Calculated properties

As measured, AuSn (B8_1, P63/mmc) has a band gap of 0 eV (a metal, no gap). Calculations on tetragonal AuSn (P4/mmm) with r2SCAN yield a calculated band gap of 0.00 eV. Calculations on InGa4AlN6 (P3) (-0.5% uniaxial strain along [0001]) with GFN1-xTB (tight binding) yield a volume of 13.4 Å³/atom. Calculations on orthorhombic ordered Rb0.5Na0.5Mg0.5Cd0.5Bi (Pmm2) with LDA yield a volume of 31.4 Å³/atom. Calculations on Sc4SiGe3 (P-1) (P-1 order with 50% unlike pairs) with PET-OMAD-S (machine-learned potential) yield a transverse speed of sound in a polycrystal of 3.629 km/s and an elastic Debye temperature of 454.0 K. With PBEsol, we obtain for monoclinic Ba3Au4In2 (C2/m) a volume of 28.2 Å³/atom. Calculations on hexagonal CuCN (P6mm) (+2.4% biaxial strain in the (11-20) plane) with BLYP (remark: doubtful: it relaxed to a cell whose proportions differ from the given one's by over 8%) yield an electron effective mass of 0.49 m_e. Calculations on orthorhombic VNi3Se4 (Ima2) with PET-OMat-S (machine-learned potential) yield a volume of 19.2 Å³/atom. Calculations on FeSeO4 (Cmcm) with CHGNet 0.3.0 (machine-learned potential) (remark: not the ground state; doubtful: it relaxed to a cell whose proportions differ from the given one's by over 8%) yield a shear modulus (Hill average) of 38.47 GPa, a Young's modulus (Hill average) of 95.89 GPa, a Poisson's ratio (Hill average) of 0.246, a longitudinal speed of sound in a polycrystal of 5.043 km/s, a transverse speed of sound in a polycrystal of 2.926 km/s and an elastic Debye temperature of 419.4 K.